- Eu2SnSeTe2 in Imm2: HSE06 hybrid DFT largest atomic spin magnetic moment 6.722 μB
- CoCu in Pm3̄m: r2SCAN meta-GGA largest atomic spin magnetic moment 1.875 μB
- MnS₆F₂ in C2/m, AFM, alternating (010) planes: r2SCAN+rVV10 largest atomic spin magnetic moment 4.555 μB, energy relative to the FM-initialized state -0.60 meV per Mn atom
- FeAs₃O₇ in C222₁: r2SCAN meta-GGA (remark: not the ground state; doubtful: it relaxed to a cell whose proportions differ from the given one's by over 8%) largest atomic spin magnetic moment 4.070 μB
- CsRbCdNiF₆ in F4̄3m, AFM, alternating (111) planes: DFT (PBEsol) largest atomic spin magnetic moment 1.656 μB, energy with respect to the ferromagnetically initialized state -12.22 meV per Ni atom
- TlTiSe₂ in C2/c: Hartree-Fock largest atomic spin magnetic moment 1.118 μB
- Pd₂CrTe₄ in C2/m, AFM ↑↓↑↓: DFT (PBEsol) largest atomic spin magnetic moment 2.653 μB, relative energy (ferromagnetic start = 0) 22.47 meV per Cr atom, N(E) within ~0.4 eV of EF 0.630 states/eV per atom
- AgVI₄ in C2: HSE06 hybrid DFT largest atomic spin magnetic moment 1.948 μB
- HoLa₂O₄Cl in P4/mmm: DFT (PBEsol) largest atomic spin magnetic moment 3.862 μB
- GdYO₄ in Cm: DFT (PBEsol) largest atomic spin magnetic moment 6.774 μB
- U₂RuGa₈ in P4/mmm, +0.8% axial strain in the [001] direction: DFT-LDA (remark: not the ground state; doubtful) largest atomic spin magnetic moment 0.916 μB, strain energy 0.536 meV per atom, tension-positive uniaxial stress 1.052 GPa
- BiMnO₃ in R3: vdW-DF-C09 (remark: not the ground state) largest atomic spin magnetic moment 4.052 μB; vs expt.: BiMnO3 (monoclinic perovskite, C2): ordered moment = 3.2 μB (for Mn, 20 K, neutron powder diffraction)
- Fe in Fm3̄m, +1% axial strain in the [111] direction: DFT-LDA (remark: doubtful) largest atomic spin magnetic moment 0.277 μB; vs expt.: unstrained Fe (γ, Fm-3m): ordered moment = 0.7 μB (for Fe, neutron diffraction)
- Cr₂Br₇Cl in Cm, constrained to the Mo₂Br₇Cl lattice: DFT (PBEsol) largest atomic spin magnetic moment 3.084 μB
- Tl₄MnSnF₁₂ in R3̄m: HSE06 hybrid DFT largest atomic spin magnetic moment 2.881 μB
- Pb₂MnWO₆ in P2₁/c: TM (remark: not the ground state) largest atomic spin magnetic moment 4.394 μB